## Si2 W1(112) surface (I4/mmm), outer planes as cut: Si/W/Si/Si at depths of 0.0/0.7/1.3/2.0 Å, axes: 3.2 × 3.2 × 7.9 Å
r2SCAN+rVV10//rev-vdW-DF2 results
remark: not checked against measurements
work function: 4.81 eV
measured: Si2 W1 (I4/mmm): work function = 4.62 eV

## Mo((CH3)3CN)2Cl2 adsorbed on Mo(110)
optB88-vdW//rev-vdW-DF2 results
remark: the same calculation in rev-vdW-DF2 missed its lab check on binding energies; some starts fell apart, so it may be short-lived
harmonic free energy of adsorption at 10 Pa (200 °C): -4.00 eV
harmonic free energy of adsorption at 10 Pa (300 °C): -3.67 eV
harmonic free energy of adsorption at 10 Pa (400 °C): -3.35 eV